DFT results

(120) orthorhombic Ca5LaGeSbN2 surface [No. 47] by r2SCAN → work function 3.0 eV
(001) orthorhombic YTi4N5 surface [No. 71] by r2SCAN → work function 1.9 eV
Ni7B3 [P63mc], (10-10) surface, no spin by r2SCAN → work function 4.9 eV
(151) orthorhombic TiGeSi surface [No. 63] by r2SCAN → work function 4.3 eV
(001) monoclinic Ti5NbC4 surface [No. 12] by r2SCAN → work function 3.1 eV
Co2Be [I4/mmm], (110) surface by r2SCAN → work function 4.8 eV
PrNb2Ir2 [I4/mmm], (103) surface by r2SCAN → work function 3.4 eV
(021) orthorhombic LuNiGa2 surface [No. 63], no spin by r2SCAN → work function 3.8 eV
(120) orthorhombic TaFe2B2 surface [No. 26] by r2SCAN → work function 4.8 eV
Fe2Al [C2/m], (010) surface by r2SCAN → work function 4.7 eV
(20-25) rhombohedral Zr2IrAl3 surface [No. 166] by r2SCAN → work function 4.0 eV
(100) cubic Sc2OsPb surface [No. 225] by r2SCAN → work function 3.8 eV